[DFT (PBEsol)] Fe4PtAl5 [P4/mmm]: magnetic moment per atom = 0.2 μB/atom
[HSEsol] Fe3CoMn2 [C2/m], +1.6% biaxial strain in the (001) plane, other dimensions held: magnetic moment per atom = 2.9 μB/atom